First-principles data

clean Si(111)-2×2 with adatoms, band of the Si-B stretch of BH3 bonded to Si (mixed with the motion of the slab's own bonds; one mode per cell) at the reacting site after the step B2H6(g) → BH3* + BH3(g) (at an adatom and the nearest rest atom (bare Si and bare Si)), cell area 1.5 nm² by DFT (PBEsol) (remark: not checked against measurements; the product may have lower forms) => IR intensity per cell with the field normal to the surface 4.3 km/mol
α-cristobalite SiO2(101) surface with 4.9 single silanol groups per nm², band of the wag of SiH2 bonded to two O (mixed with the Si-O stretch of OH bonded to Si; one mode per cell) at the reacting site after the step O-SiH2I* + H2O → O-SiH2(OH)* + HI (earlier: SiH2I2 binds at O-H and loses I as HI), cell area 1.6 nm² by DFT (PBEsol) (remark: not checked against measurements; the product may have lower forms; rough, from few k-points) => integrated IR absorption intensity per cell, summed over both in-plane polarisations 230 km/mol